DFT results

UZr2O6 (uranium zirconium oxide) (No. 59) was studied in r2SCAN+rVV10, where its volume equals 12.0 Å³/atom.